Computed values

Compound, Space group, Case, Theory, Remark, Result
(10-11) Mg4YCu2 surface, R-3m, thickness t = 12.2 Å, r²SCAN, -, mean nearest-neighbour distance 2.663 Å; separation of the film's two opposite outermost atomic planes 11.41 Å; separation of the closest pair of atoms 2.547 Å
CaMg5Cu2, Immm, "(010) surface, 8.2 Å film", PBEsol, doubtful, "near-Fermi-level density of states (DOS, window half-width ≈ 0.2 eV) 0.553 states/eV per atom"
(11-20) Ga4BAs4Sb surface, R3m, thickness t = 3.9 Å, r²SCAN, -, surface energy per unit area 0.38 J/m2
HfPt3Se5Te3, P3m1, "neutral Pt vacancy (site 3 of 3), 36-atom cell", r²SCAN, -, "near-Fermi-level density of states (DOS, window half-width ≈ 0.4 eV) 0.325 states/eV per atom"
ordered Ta0.25Nb0.75Co2, P3m1, -, PBEsol, -, "near-Fermi-level density of states (DOS, window half-width ≈ 0.4 eV) 1.448 states/eV per atom; spin polarization near EF -5.41 %; maximum local spin moment 0.452 μB"
In6P5As, C2, -, r²SCAN-L, -, CBM effective mass 0.06 mₑ
ordered Zr0.25Ti1.75C, Pm, "neutral C-site vacancy (VC) (site 3 of 3), 36-atom cell, chemical potentials of the pure elements", PBEsol, -, energy of formation 3.07 eV
Li2ReO3, R-3c, "Cr substituting for Re, 1 in 8", r²SCAN, -, lattice parameter a 4.965 Å; length of lattice vector c 14.75 Å; average distance from the dopant site to its 6 nearest neighbors 2.032 Å; atomic volume change ΔΩ/Ω0 -1.333 %